Relaxed structures from a DFT study of interstitial H near the interface of HfO2/SiO2 on Si(110)

They can include metastable forms and reference structures, such as a clean host or a free molecule. Learned potentials proposed many of the starting structures, and made any amorphous part.

A periodic cell (H9Hf68O260Si244, net moment 1 μB), relaxed in HSE06:
581
Lattice="10.8885 11.549 0 -10.8885 11.549 0 -0.6497 0.8591 35.8661" pbc="T T T"
Si 2.39 5.851 0.182
Si 2.4 17.404 0.184
Si -2.87 5.998 0.298
Si 1.171 7.908 0.328
Si -4.177 7.974 0.274
Si 6.71 7.974 0.268
Si -8.339 9.861 0.252
Si 2.542 9.86 0.252
Si -2.988 10.039 0.345
Si 7.902 10.037 0.342
Si -2.868 17.55 0.292
Si 1.181 19.46 0.325
Si -4.125 15.512 0.363
Si 6.765 15.509 0.367
Si 1.104 3.939 0.549
Si -4.39 11.931 0.533
Si 6.5 11.929 0.531
Si -2.782 13.598 0.528
Si 8.108 13.596 0.531
Si -8.302 13.686 0.479
Si 2.589 13.685 0.476
Si 1.113 15.49 0.549
Si -9.653 11.771 0.569
Si 1.234 11.773 0.566
Si 3.917 5.957 2.082
Si 3.927 17.51 2.09
Si -5.583 7.905 2.193
Si 5.29 7.898 2.177
Si -7 9.797 2.228
Si 3.884 9.797 2.226
Si -1.551 5.98 2.287
Si -0.17 7.918 2.291
Si -1.561 9.855 2.273
Si -5.539 15.618 2.28
Si 5.351 15.615 2.283
Si -1.538 17.536 2.273
Si -0.159 19.471 2.285
Si -1.56 21.401 2.27
Si -1.448 2.097 2.431
Si -5.712 11.755 2.408
Si 5.176 11.753 2.404
Si -1.448 13.647 2.427
Si -6.96 13.727 2.389
Si 3.93 13.726 2.384
Si -0.119 0.17 2.46
Si -0.196 4.056 2.456
Si -0.121 11.719 2.456
Si -0.193 15.606 2.453
Si 2.59 5.992 4.115
Si 6.597 7.879 4.147
Si 2.591 17.534 4.117
Si -2.882 5.996 4.217
Si -4.272 7.893 4.168
Si 1.187 7.894 4.212
Si -8.323 9.789 4.199
Si -2.898 9.81 4.212
Si 2.566 9.794 4.2
Si 7.962 9.787 4.187
Si -4.251 11.737 4.245
Si 6.636 11.731 4.241
Si -4.202 15.641 4.21
Si 6.66 15.62 4.232
Si -2.867 17.558 4.198
Si 1.188 19.436 4.211
Si 1.207 4.094 4.312
Si -9.637 11.729 4.313
Si 1.246 11.733 4.309
Si -8.354 13.71 4.278
Si -2.905 13.671 4.259
Si 2.54 13.706 4.271
Si 7.982 13.666 4.263
Si 1.207 15.637 4.311
Si -1.527 5.986 6.143
Si 3.913 5.986 6.09
Si -5.611 7.891 6.1
Si 5.276 7.894 6.093
Si -6.956 9.815 6.122
Si -1.532 9.81 6.142
Si 3.935 9.817 6.125
Si 5.278 11.749 6.145
Si 10.642 11.694 6.1
Si -6.888 13.728 6.108
Si -5.565 15.648 6.114
Si 5.284 15.611 6.135
Si -1.531 17.532 6.136
Si 3.912 17.525 6.095
Si -0.154 19.433 6.146
Si -1.576 21.318 6.116
Si -1.528 2.127 6.184
Si -0.165 4.063 6.22
Si -0.151 7.897 6.151
Si -5.608 11.749 6.154
Si -0.171 11.741 6.161
Si -1.524 13.677 6.177
Si 3.933 13.686 6.157
Si -0.17 15.612 6.219
Si -2.902 5.983 8.042
Si -4.281 7.891 8.029
Si 6.6 7.885 8.028
Si -9.917 11.388 8.016
Si 1.223 11.752 8.028
Si -2.897 17.536 8.043
Si 1.201 4.142 8.143
Si 2.582 6.02 8.064
Si 1.228 7.943 8.058
Si -8.297 9.734 8.062
Si -2.915 9.809 8.061
Si 2.586 9.846 8.063
Si 7.963 9.801 8.062
Si 6.626 11.748 8.064
Si -4.252 11.757 8.064
H -9.007 12.724 8.053
Si -2.886 13.685 8.106
Si 2.572 13.677 8.073
Si 7.991 13.676 8.105
Si -8.044 14.06 8.082
Si -4.246 15.607 8.064
Si 1.201 15.581 8.14
Si 6.634 15.601 8.061
Si 2.575 17.479 8.064
Si 1.22 19.4 8.06
Si -1.473 5.998 9.901
Si -5.646 7.888 9.948
Si -0.194 11.73 9.866
Si -1.476 17.544 9.909
Si -0.263 23.234 9.917
Si -1.49 2.124 10.006
Si 3.913 5.939 10.031
Si -0.139 7.922 9.963
Si 5.241 7.89 9.953
Si -6.983 9.83 10.031
Si -1.539 9.818 9.97
Si 3.907 9.832 10.029
Si -5.622 11.755 9.967
Si 5.264 11.755 9.977
Si -1.487 13.671 10.016
Si 3.89 13.688 10.021
Si -5.543 15.613 10.03
Si 5.305 15.578 10.003
Si 3.911 17.479 10.028
Si -0.142 19.461 9.97
Si -1.584 21.328 10
Si -0.161 4.071 10.074
Si -6.93 13.731 10.077
Si -0.165 15.618 10.072
Si -9.761 11.728 11.744
Si 1.119 11.734 11.749
Si -2.803 6.001 11.788
Si -4.19 7.88 11.773
Si 6.679 7.865 11.791
Si -4.223 11.772 11.844
Si 6.663 11.768 11.85
Si -8.525 13.723 11.844
Si 2.365 13.719 11.848
Si -4.005 15.594 11.826
Si 6.855 15.573 11.796
Si -2.786 17.565 11.809
Si 1.24 7.869 11.871
Si -2.861 9.827 11.928
Si 1.24 19.413 11.873
Si 2.543 5.944 11.984
Si -8.372 9.839 11.964
Si 2.514 9.845 11.962
Si 7.996 9.805 11.954
Si -2.784 13.61 11.978
Si 8.103 13.606 11.972
Si 2.542 17.487 11.983
Si 1.029 4.075 12.126
Si 1.027 15.618 12.124
Si -5.514 15.656 13.528
Si 5.372 15.652 13.521
Si -5.738 11.984 13.594
Si 5.147 11.985 13.599
Si -7.051 13.894 13.588
Si 3.835 13.895 13.591
Si -5.509 8.007 13.671
Si 5.364 8.002 13.686
Si -6.794 9.923 13.736
Si 4.089 9.924 13.736
Si -0.137 11.712 13.695
Si -0.137 23.257 13.689
Si -1.612 5.994 13.791
Si 4.061 6.003 13.803
Si -0.086 7.783 13.774
Si -1.407 9.689 13.828
Si -1.598 17.551 13.808
Si 4.071 17.555 13.792
Si -0.075 19.335 13.784
Si -1.41 21.232 13.831
Si -1.67 1.896 14.099
Si -0.453 3.989 14.139
Si -1.671 13.446 14.106
Si -0.45 15.538 14.143
O -9.666 11.854 14.663
O 1.224 11.858 14.666
H -5.015 12.237 14.841
H 5.866 12.231 14.85
H -2.603 6.202 14.883
H -2.59 17.759 14.899
O -4.541 8.338 14.955
O 6.344 8.338 14.96
O -7.597 14.325 15.116
O 3.293 14.336 15.118
O 0.821 7.799 15.178
O -5.262 15.507 15.196
O 5.633 15.509 15.188
O 0.838 19.362 15.183
O 3.494 5.465 15.286
O -2.147 9.335 15.264
O 3.511 17.027 15.281
O -2.144 20.879 15.272
O -7.039 9.706 15.361
O 3.843 9.714 15.362
O -2.644 13.025 15.396
O 8.247 13.022 15.39
O 0.231 4.226 15.649
O 0.239 15.773 15.652
Si -6.787 15.575 15.838
Si 4.11 15.585 15.835
Si -3.621 9.233 15.926
Si 7.268 9.231 15.929
O -4.041 10.794 16.105
O 6.85 10.793 16.107
Si -9.641 11.535 16.233
Si 1.242 11.53 16.235
O 0.419 10.146 16.37
O 0.423 21.703 16.383
Si 0.911 8.617 16.557
Si -3.27 12.135 16.623
Si 7.622 12.135 16.62
Si 0.918 20.175 16.565
Si -7.451 9.91 16.887
Si 3.43 9.905 16.888
O -8.196 11.35 16.916
O 2.682 11.342 16.928
O -10.38 12.7 17.006
O 0.498 12.69 17.01
Si -0.147 4.495 17.185
O 2.405 8.672 17.174
Si -0.14 16.044 17.188
O 2.411 20.231 17.183
O -1.503 5.374 17.347
O -3.705 8.498 17.345
O 7.184 8.497 17.349
O -6.848 15.461 17.425
O 4.048 15.472 17.423
O -1.496 16.925 17.35
O -4.348 12.968 17.524
O 6.543 12.97 17.52
O -2.1 11.65 17.634
O 8.792 11.654 17.632
O -0.059 8.025 17.675
O -0.053 19.574 17.678
O -0.477 3.161 18.027
O 1.038 5.253 17.986
O -0.474 14.709 18.028
O 1.046 16.8 17.989
O -6.372 9.923 18.092
O 4.511 9.913 18.091
Si 0.478 1.929 18.395
Si 0.477 13.474 18.395
O -3.843 5.891 18.637
O -3.837 17.439 18.641
Si -2.255 5.755 18.702
Si -2.249 17.303 18.705
O -8.957 13.865 19.005
O 1.933 13.86 19.001
Si -4.367 13.356 19.106
Si 6.521 13.356 19.101
O -1.91 7.33 19.152
Hf -4.036 7.942 19.174
Si -0.411 8.002 19.228
O -1.906 18.879 19.154
Hf -4.032 19.49 19.177
Si -0.408 19.552 19.231
O -3.581 14.721 19.34
O 7.307 14.722 19.337
Hf -7.236 15.267 19.342
Hf 3.652 15.265 19.337
Hf -1.766 11.134 19.488
Hf 9.124 11.136 19.487
O -0.104 1.012 19.633
Si 1.238 5.54 19.589
Si -6.661 9.491 19.649
Si 4.227 9.487 19.65
O -0.105 12.562 19.636
Si 1.242 17.09 19.592
O -6.114 7.916 19.663
O 4.777 7.913 19.667
O -5.874 13.609 19.748
O 5.014 13.609 19.742
O 2.823 5.565 19.816
O 2.827 17.118 19.82
O -3.169 9.627 19.877
O 7.723 9.627 19.878
O 0.582 6.983 19.978
O -0.512 9.439 19.962
O -3.618 12.168 19.966
O 7.27 12.168 19.962
O 0.585 18.532 19.981
O -0.51 20.991 19.962
O -1.901 4.992 20.084
O -8.149 9.809 20.131
O 2.74 9.804 20.133
O -1.896 16.538 20.086
O 0.564 4.373 20.472
O 0.57 15.92 20.472
O -5.873 16.34 20.5
O 5.014 16.335 20.498
Hf -3.899 4.557 20.72
O -5.646 10.134 20.724
O 5.244 10.135 20.72
Hf -3.896 16.107 20.722
O -4.193 6.726 21.008
O -4.187 18.276 21.011
Hf -9.275 13.011 21.065
Hf 1.613 13.009 21.064
O -7.887 14.497 21.125
O 3.001 14.496 21.121
Hf 4.494 6.65 21.42
Hf 4.486 18.196 21.413
O -1.851 11.289 21.527
O 9.038 11.294 21.526
Hf -3.971 10.768 21.597
Hf 6.919 10.77 21.594
O -7.714 12.033 21.795
O 3.174 12.032 21.794
Hf -0.798 4.673 21.922
Hf -0.794 16.206 21.922
O 3.095 7.972 22.026
O -10.166 11.203 21.983
O 0.723 11.201 21.984
Hf -6.296 13.653 21.975
Hf 4.591 13.653 21.973
O 3.089 19.52 22.021
O -1.347 7.449 22.099
Hf -8.402 10 22.141
Hf 2.487 9.999 22.142
O -4.499 14.616 22.061
O 6.388 14.614 22.058
O -1.343 19.011 22.1
Hf -0.897 9.434 22.229
Hf -0.894 20.992 22.232
O -2.82 5.033 22.516
O -2.812 16.584 22.515
O -3.097 9.213 22.591
O -5.23 12.009 22.625
O 5.658 12.008 22.624
O -3.097 20.768 22.595
O -1.441 2.894 22.702
O -1.445 14.43 22.7
O 1.013 2.16 22.816
O 3.4 5.583 22.79
Hf -3.159 7.126 22.809
O 1.011 13.709 22.814
O 3.396 17.131 22.788
Hf -3.151 18.678 22.809
O 0.948 8.783 22.938
O 0.949 20.336 22.942
O 0.52 5.556 22.984
O 0.513 17.104 22.983
O -5.286 7.397 23.099
O 5.609 7.399 23.102
Hf -0.751 12.428 23.234
Hf 10.137 12.437 23.235
Hf 1.783 6.98 23.449
Hf 1.779 18.529 23.447
O -7.132 14.444 23.715
O 3.756 14.444 23.712
Hf 7.573 14.458 23.749
O -7.106 10.019 23.76
O 3.783 10.019 23.761
Hf -3.315 14.45 23.751
O -1.094 10.493 23.889
O -2.658 12.523 23.879
O 8.23 12.534 23.875
O -1.094 22.052 23.892
O -4.913 16.231 24.453
O 5.975 16.232 24.452
Hf -6.877 16.39 24.528
Hf 4.01 16.391 24.525
Hf -6.012 8.489 24.619
Hf 4.878 8.49 24.621
O -4.61 10.121 24.628
O 6.277 10.124 24.632
Hf -5.925 11.674 24.573
Hf 4.964 11.677 24.573
O -2.559 6.714 24.75
Hf -8.979 13.849 24.731
Hf 1.908 13.848 24.73
O -2.558 18.262 24.75
O 3.333 7.11 24.832
O -4.837 13.415 24.804
O 6.051 13.417 24.804
O 3.33 18.659 24.829
O -10.692 12.709 25.005
O 0.197 12.703 25.004
O 2.089 4.279 25.264
O -7.761 12.329 25.252
O 3.127 12.329 25.251
O 2.088 15.828 25.262
O 0.69 6.803 25.359
Hf -2.615 10.532 25.406
Hf 8.272 10.534 25.407
O 0.688 18.35 25.358
O -2.944 3.519 25.648
O -2.943 15.064 25.648
Hf -3.746 5.444 26.014
O -5.029 7.084 25.998
O -1.209 9.191 25.987
Hf -3.745 16.991 26.013
O -5.026 18.633 26
O -1.214 20.738 25.983
Hf -1.092 7.319 26.114
Hf -1.093 18.867 26.114
O -1.988 12.015 26.466
O 8.901 12.018 26.465
O -6.389 9.227 26.591
O 4.501 9.226 26.593
O -5.647 11.803 26.633
O 5.239 11.803 26.633
O 3.894 5.411 26.653
Hf -4.449 13.892 26.746
Hf 6.439 13.894 26.745
O 3.893 16.961 26.651
Hf 1.755 5.677 26.802
Hf 1.754 17.226 26.8
O -9.287 13.603 26.882
O 1.6 13.603 26.88
Hf -10.984 12.076 27.046
Hf -0.097 12.074 27.046
O -3.532 9.862 27.078
O 7.356 9.868 27.082
O -6.481 14.111 27.209
O 4.407 14.112 27.209
O -2.306 6.132 27.325
O -2.306 17.679 27.325
O -9.156 10.837 27.372
O 1.733 10.836 27.371
Hf -7.641 12.351 27.408
Hf 3.246 12.352 27.408
O -4.658 15.82 27.411
O 6.23 15.822 27.411
Hf -6.436 7.337 27.459
Hf 4.455 7.336 27.46
O 0.146 4.68 27.572
O 2.442 7.541 27.606
O 0.145 16.23 27.571
O 2.44 19.091 27.605
Hf -5.182 10.208 27.912
Hf 5.704 10.209 27.914
O -0.13 7.421 27.979
O -0.132 18.972 27.98
Hf 1.117 9.041 28.27
Hf 1.116 20.59 28.271
Hf -6.489 15.737 28.427
Hf 4.398 15.738 28.427
O -0.423 1.765 28.476
O 2.46 4.557 28.472
O -0.493 10.46 28.485
O -4.054 13.162 28.507
O 6.833 13.164 28.506
O -0.424 13.313 28.475
O 2.458 16.107 28.47
O -0.494 22.011 28.484
Hf 1.038 3.052 28.698
Hf 1.036 14.601 28.697
O -5.556 8.506 28.934
O 5.336 8.505 28.936
Hf -1.12 5.679 28.98
O -6.606 11.437 29.011
O 4.281 11.438 29.012
Hf -1.121 17.228 28.981
O -5.986 17.614 29.031
O 4.9 17.616 29.03
O -8.258 13.384 29.263
O 2.629 13.385 29.262
O -2.634 4.626 29.73
O -2.831 11.293 29.686
O 8.057 11.295 29.686
O -2.634 16.176 29.733
Si -1.363 22.201 29.849
Si -1.361 10.653 29.851
Si -3.573 12.703 29.966
Si 7.314 12.704 29.966
O 0.192 4.344 30.134
O 1.745 8.96 30.073
O 0.191 15.891 30.134
O 1.744 20.51 30.075
O -6.211 14.845 30.325
O 4.677 14.846 30.325
O -1.634 9.189 30.374
O -1.642 20.735 30.363
O -1.165 6.75 30.643
Hf -5.532 7.231 30.634
Hf 5.359 7.229 30.636
Hf -6.786 12.69 30.586
Hf 4.1 12.691 30.587
O -2.557 13.747 30.632
O 8.331 13.747 30.631
O -1.163 18.299 30.644
O -0.451 11.504 30.872
O -4.862 12.457 30.898
O 6.025 12.458 30.898
O -0.454 23.048 30.875
O -3.669 7.585 31.021
O -3.667 19.13 31.03
Si -2.719 3.747 31.072
Si -2.718 15.296 31.074
Si -2.106 7.914 31.213
Si -2.104 19.463 31.213
O -6.9 8.398 31.383
O 3.988 8.394 31.384
Si 2.396 8.49 31.495
Si 2.396 20.041 31.496
O 0.427 2.324 31.647
Si 0.05 3.904 31.704
O 0.428 13.873 31.654
Si 0.05 15.454 31.706
Si -5.697 15.599 31.721
Si 5.192 15.601 31.72
O -6.049 17.147 31.705
O 4.839 17.149 31.704
O 1.789 7.05 31.916
O -4.101 15.453 31.882
O 6.788 15.455 31.88
O 1.792 18.6 31.917
O -1.501 4.088 32.108
O -7.591 11.784 32.127
O 3.294 11.784 32.128
Si -11.104 12.455 32.136
Si -0.216 12.455 32.138
O -1.5 15.637 32.11
O 1.1 4.668 32.662
O 1.994 9.522 32.657
O 1.101 16.218 32.661
O 1.996 21.072 32.66
O -1.914 8.316 32.768
O -6.461 14.667 32.829
O 4.43 14.668 32.829
O -1.901 19.874 32.764
O -1.602 12.66 32.939
O 9.29 12.663 32.94
Si -8.603 11.034 33.139
Si 2.283 11.032 33.139
O -10.019 11.798 33.116
O 0.866 11.794 33.118
Si 1.285 6.202 33.182
Si 1.288 17.752 33.183
O -0.182 6.622 33.678
O -0.178 18.173 33.68
Si -1.314 7.673 34.096
Si -1.309 19.227 34.094
O 2.267 6.414 34.475
Si -1.926 12.702 34.513
Si 8.964 12.699 34.513
Si -6.528 14.619 34.457
Si 4.362 14.617 34.457
O 2.273 17.963 34.475
O -8.138 10.939 34.701
O 2.746 10.933 34.702
O -2.467 6.882 34.903
H -5.727 8.799 34.949
H 5.169 8.802 34.935
O -2.715 11.336 34.907
O 8.171 11.334 34.9
O -2.742 14.042 34.934
O 8.153 14.04 34.938
O -8.068 14.628 34.945
O 2.821 14.623 34.941
O -2.469 18.436 34.893
O -0.636 8.828 35.006
O 5.044 13.25 35.01
O -5.848 13.252 35.012
O -5.764 15.966 34.96
O 5.123 15.963 34.965
O -0.631 20.378 35.008
O -0.51 1.24 35.246
O -0.511 12.801 35.243
H -0.495 4.616 35.283
H -0.484 16.176 35.28
